DFT results

Crystal & Case & Functional & Remark & Result \\
\hline
Sn-substituted In2O3 (Ia-3, 3.12% of In atoms replaced, dopant density 9.5×10²⁰ cm⁻³) & neutral dopant in a periodic supercell, site coordinated by 6 O, undoped r2SCAN lattice parameters, site symmetry -3, without SOC & r2SCAN & not checked against measurements; another form is close in energy, and other methods may prefer it & v_doped/v_undoped (band velocity at the Fermi surface, supercell folding corrected) 1; Bloch character of the unfolded band at the Fermi energy 98 %; proportion of the band's wavefunction weight on Sn sites at E = EF 2.6 %; Fermi-surface band character from the original atom on the dopant site, before substitution 1.8 % \\
neutral Lu atom interacting with a neutral Pt atom in vacuum & classical trajectories on the repulsive branch of the lowest potential curve found, at the stated c.m. energy & scalar-relativistic LDA & not checked against measurements & diffusion cross-section Q⁽¹⁾ at E = 100 eV 5.07 Å²; diffusion cross-section Q⁽¹⁾ at E = 300 eV 3.48 Å²; diffusion cross-section Q⁽¹⁾ at E = 1000 eV 2.13 Å²; diffusion cross-section Q⁽¹⁾ at E = 3000 eV 1.27 Å² \\
solid Fe(PH3)(CO)4 & molecular crystal, space group Cc, 2 formula units per primitive cell & r2SCAN+rVV10//rev-vdW-DF2 & the same calculation in rev-vdW-DF2 missed its lab check on differences between like compounds; melting and decomposition are ignored & base-10 logarithm of the vapor pressure in Pa at -50 °C -3.3; base-10 logarithm of the vapor pressure in Pa at 0 °C 0.1; base-10 logarithm of the vapor pressure in Pa at 25 °C 1.4; base-10 logarithm of the vapor pressure in Pa at 50 °C 2.5; sublimation point at 1 Torr 313 K \\
second intermediate in the aqueous cleavage of the Ge-O bond of Ge(OH)3-OSi(OH)3 (a cluster model of SiGe's oxide) by HCl & 3 further explicit waters, etchant at 1 mol/L, its parts already together, associative path; at this point: adduct & B3LYP-D4/C-PCM & - & Ge(central)–O(leaving) bond length 2.002 Å; Ge-Cl bond length (entering group) 2.324 Å; angle between the newly formed bond and the leaving-group bond 180 ° \\
reduced-density amorphous InGaZnO4 (ρ = 5.24 g cm⁻³) & In atom (bonded to 5 O at 2.04 to 2.34 Å), defect-free, melt-quenched sample 8 & r2SCAN & such values missed their lab check, which had only other elements; a learned potential made the glass & QCC C_Q for In-115 -324 MHz; EFG asymmetry parameter η 0.53 \\
gaseous InH2(OH) & name: dihydrido(hydroxo)indium & ωB97M-V without VV10//ωB97X-D3(BJ) & not checked against measurements & isotropic static electronic polarizability 6.26 Å³ \\
hydroxylated m-ZrO2(-111) at a bridging OH coverage of 4.5 nm⁻² & C atom (in C2H3O2; bonded to 2 O and C) of reacted acetic acid (split into C2H3O2 (on Zr) and H (on O)), θ = 0.75 nm⁻² & HSE06 ΔSCF on r2SCAN+rVV10 geometries & not checked against measurements; other products may be lower; less sure, as electrons probably drifted into a level that the hole pulls down & ΔEB(C 1s) relative to C coordinated by 2 O and one C in AcOH gas -1.76 eV \\
polar orthorhombic (Pca21) ZrO2 with Lu on 3.12% of the cation sites and Nb on 3.12% of the cation sites & stress-free, one Zr30LuNbO64 SQS, monodomain, 1 = long axis, 3 = polarization direction with fluorite as the nonpolar reference & LDA & not checked against measurements & piezoelectric modulus d33 -3.4 pm/V; piezoelectric modulus d31 -1.0 pm/V; piezoelectric modulus d32 -2.8 pm/V; piezoelectric modulus d15 -2.1 pm/V; piezoelectric modulus d24 9.2 pm/V; clamped-film piezoelectric coefficient d33,f along c -4.77 pm/V \\
*CH3CH(CH3)NCCH2 → *CH3C(CH3)NCCH2 + *H on CoSi2(111) (Si-terminated) & - & optB88-vdW//rev-vdW-DF2 & the same calculation in rev-vdW-DF2 missed its lab check & transition-state energy relative to the adsorbed reactant 1.21 eV; apparent activation barrier, referenced to the gas-phase reactant -1.19 eV \\
amorphous In-Ga-Zn oxide (In:Ga:Zn = 5:1:3) & O atom (bonded to 2 In and 2 Zn; to 3 In and 2 Zn without the defect; 2.65 Å from the defect) at an O vacancy holding one H (charge +1; as H on metal; the missing O was bonded to 3 In and 1 Zn; nearest metals In at 2.0 Å, In at 2.4 Å, In at 2.5 Å, Zn at 2.9 Å and In at 3.4 Å) & LAK on r2SCAN geometries & such values missed their lab check; a learned potential made the glass; the structure isn't a minimum in HSE06 & ¹⁷O quadrupole coupling constant (C_Q) -1.78 MHz \\
amorphous indium gallium zinc oxide with an atomic ratio of In:Ga:Zn = 4:2:3 & In atom (bonded to 6 O; 2.58 Å from the defect) at interstitial H (charge +1; as a hydroxyl; nearest metals Zn at 2.2 Å, Zn at 2.6 Å, In at 2.6 Å, In at 2.7 Å and In at 2.8 Å) & HSE06 on r2SCAN geometries & such values missed their lab check, which had only other elements; a learned potential made the glass & QCC C_Q for In-115 203 MHz \\
the gas-phase reaction AlF3(AsH3) → AlF3 + AsH3 & - & a collision-limit estimate on r2SCAN-D4//PBE0-D3(BJ) & not checked against measurements & upper-limit estimate of log10(k∞ / s⁻¹) at T = 200 °C 9.1; upper-limit estimate of log10(k∞ / s⁻¹) at T = 300 °C 10.4; upper-limit estimate of log10(k∞ / s⁻¹) at T = 400 °C 11.3 \\
anatase TiO2 with 2 W for Ti and 1 Ti vacancy in 8 formula units & lowest arrangement found, stress-free & HSE06 on r2SCAN+rVV10 geometries & the same calculation in r2SCAN+rVV10 missed its lab check; these methods wrongly put other TiO2 phases below rutile & ΔE_tot w.r.t. the rutile-type phase -20.8 meV per formula unit \\
rutile-structured TiO2 with 2 aluminum substituted for titanium and 1 missing oxygen atom per 8 formula units & lowest-energy configuration found, (110) film under -2% biaxial strain, space group Cm, ideal rutile axes with a ≤ b, single domain at 0 K and constant strain & r2SCAN+rVV10 with PBEsol's Born charges and ε∞ & this method missed its lab check; undoped rutile TiO2 comes out much too soft & ⟨εs⟩ 26.6; out-of-plane static dielectric constant 23.7; static relative permittivity along the a axis 22.0; total (electronic + ionic) dielectric constant along b 22.0; total (ionic + electronic) dielectric constant in the c direction 36.0 \\
gas-phase SF5Cl fragmenting into SF4Cl and atomic fluorine & - & ωB97M-V//ωB97X-D3(BJ) & not checked against measurements & ΔE_diss(0 K) 3.93 eV \\
amorphous indium-zinc oxide (1:2 In:Zn) & Zn atom (neighbours O at 1.95, 1.99, 2.06 and 2.09 Å; nearest metal Zn at 2.89 Å), defect-free, melt-quenched sample 1 & LAK ΔSCF on r2SCAN geometries & not checked against measurements; a learned potential made the glass & Zn 2p chemical shift in binding energy, referenced to the average of all Zn sites in the defect-free film 0.36 eV \\